- the reaction HCOOH* → COOH* + H* on Ru(10-11): harmonic transition-state theory on rev-vdW-DF2 (remark: this method missed its lab check on barriers) log10 of the forward rate constant in s⁻¹ (200 °C) 13.0, log10 of the forward rate constant in s⁻¹ (300 °C) 13.1, log10 of the forward rate constant in s⁻¹ (400 °C) 13.1, log10 of the backward rate constant in s⁻¹ (300 °C, per site at unit coverages) 4.6, log10 of the reaction probability per collision from the gas (300 °C) 0.0
- decomposition of adsorbed CHCC to adsorbed CH and adsorbed C2 on Al/Ni-terminated NiAl(110): harmonic transition-state theory on rev-vdW-DF2 (remark: this method missed its lab check on barriers) log10 of the forward rate constant in s⁻¹ (200 °C) -0.9, log10 of the forward rate constant in s⁻¹ (300 °C) 1.5, log10 of the forward rate constant in s⁻¹ (400 °C) 3.2, log10 of the backward rate constant in s⁻¹ (300 °C, per site at unit coverages) 1.9
- the reaction SiH2SiH2* → 2 SiH2* on Si/Ti-terminated C54-TiSi2(131) (axes a < b < c): harmonic transition-state theory on RPBE//rev-vdW-DF2 (remark: the saddle has no imaginary mode on a rigid slab; the barrier may be too low, as DFT didn't follow the whole path) log10 of the forward rate constant in s⁻¹ (200 °C) 10.0, log10 of the forward rate constant in s⁻¹ (300 °C) 10.5, log10 of the forward rate constant in s⁻¹ (400 °C) 10.8, log10 of the backward rate constant in s⁻¹ (300 °C, per site at unit coverages) 2.7
- reaction Me-amd* → CH3CNCH3* + CH3N* on Si-terminated IrSi(011) (axes b < a < c), Me-amd: N,N'-dimethylacetamidinate: harmonic transition-state theory on rev-vdW-DF2 (remark: this method missed its lab check on barriers) log10 of the forward rate constant in s⁻¹ (200 °C) 3.7, log10 of the forward rate constant in s⁻¹ (300 °C) 5.3, log10 of the forward rate constant in s⁻¹ (400 °C) 6.4, log10 of the backward rate constant in s⁻¹ (300 °C, per site at unit coverages) 9.1
- cleavage of bromine from surface-bound AlBr2, with AlBr and Br both staying adsorbed, on Al3Ti(110) terminated by aluminum: harmonic transition-state theory on optB88-vdW//rev-vdW-DF2 (remark: the same calculation in rev-vdW-DF2 missed its lab check on barriers) log10 of the forward rate constant in s⁻¹ (200 °C) 9.2, log10 of the forward rate constant in s⁻¹ (300 °C) 9.8, log10 of the forward rate constant in s⁻¹ (400 °C) 10.2, log10 of the backward rate constant in s⁻¹ (300 °C, per site at unit coverages) 12.4
- reaction TaCp(CO)4* → TaCp(CO)3* + CO* on Al-terminated Al3Ta(110): harmonic transition-state theory on r2SCAN+rVV10//rev-vdW-DF2 (remark: the same calculation in rev-vdW-DF2 missed its lab check on barriers) log10 of the forward rate constant in s⁻¹ (200 °C) 8.7, log10 of the forward rate constant in s⁻¹ (300 °C) 9.2, log10 of the forward rate constant in s⁻¹ (400 °C) 9.5, log10 of the backward rate constant in s⁻¹ (300 °C, per site at unit coverages) -0.2, log10 of the reaction probability per collision from the gas (300 °C) -1.4
- elementary step *Al(CH3)2 + *MoCl5 → *Al(CH3)2Cl + *MoCl4 on the Mo(111) surface: harmonic transition-state theory on optB88-vdW//rev-vdW-DF2 (remark: the same calculation in rev-vdW-DF2 missed its lab check on barriers; a lower minimum lies just before the saddle; no saddle was found on the path; further bonds break past the saddle) log10 of the forward rate constant in s⁻¹ (200 °C, per site at unit coverages) 13.0, log10 of the forward rate constant in s⁻¹ (300 °C, per site at unit coverages) 13.1, log10 of the forward rate constant in s⁻¹ (400 °C, per site at unit coverages) 13.1
- cleavage of oxygen from surface-bound CH3C(O)CC(CH3)O, with CH3CCC(CH3)O and O both staying adsorbed, on RuAl(100) terminated by aluminum: harmonic transition-state theory on r2SCAN+rVV10//rev-vdW-DF2 (remark: the same calculation in rev-vdW-DF2 missed its lab check on barriers) log10 of the forward rate constant in s⁻¹ (200 °C) 0.1, log10 of the forward rate constant in s⁻¹ (300 °C) 2.3, log10 of the forward rate constant in s⁻¹ (400 °C) 3.8, log10 of the backward rate constant in s⁻¹ (300 °C, per site at unit coverages) 6.5
- cleavage of iodine from surface-bound SiIN(CH3)2, with SiN(CH3)2 and I both staying adsorbed, on NbSi2(10-12) terminated by silicon: harmonic transition-state theory on optB88-vdW//rev-vdW-DF2 (remark: the same calculation in rev-vdW-DF2 missed its lab check on barriers) log10 of the forward rate constant in s⁻¹ (200 °C) 8.3, log10 of the forward rate constant in s⁻¹ (300 °C) 9.2, log10 of the forward rate constant in s⁻¹ (400 °C) 9.8, log10 of the backward rate constant in s⁻¹ (300 °C, per site at unit coverages) 3.7
- the reaction MoO2I* → MoOI* + O* on Si-terminated Mo3Si(110): harmonic transition-state theory on r2SCAN+rVV10//rev-vdW-DF2 (remark: the same calculation in rev-vdW-DF2 missed its lab check on barriers) log10 of the forward rate constant in s⁻¹ (200 °C) 4.0, log10 of the forward rate constant in s⁻¹ (300 °C) 5.6, log10 of the forward rate constant in s⁻¹ (400 °C) 6.7, log10 of the backward rate constant in s⁻¹ (300 °C, per site at unit coverages) 7.6
- dissociation of Al(Me-amd)I2* to Al(Me-amd)I* and I* on Al/Sc-terminated Al3Sc(111), Me-amd: N,N'-dimethylacetamidinate: harmonic transition-state theory on rev-vdW-DF2 (remark: this method missed its lab check on barriers; an adsorbate has partly split) log10 of the forward rate constant in s⁻¹ (200 °C) 11.3, log10 of the forward rate constant in s⁻¹ (300 °C) 11.5, log10 of the forward rate constant in s⁻¹ (400 °C) 11.6
- decomposition PtF4* → PtF3* + F* over Si-terminated PtSi(011), indexed with b < a < c: harmonic transition-state theory on rev-vdW-DF2 (remark: this method missed its lab check on barriers; further bonds break past the saddle) log10 of the forward rate constant in s⁻¹ (200 °C) 12.2, log10 of the forward rate constant in s⁻¹ (300 °C) 12.3, log10 of the forward rate constant in s⁻¹ (400 °C) 12.4, log10 of the backward rate constant in s⁻¹ (300 °C, per site at unit coverages) -2.0